First-principles data

DFT (PBEsol) run on HfNbTi2O8 in Cmm2 finished: a = 6.623 Å, unit-cell parameter b = 6.696 Å, c = 6.082 Å, crystal density = 6.096 g cm⁻³, mean nearest-neighbour (NN) spacing = 1.977 Å, average distance from Nb to its 6 nearest neighbors = 2.002 Å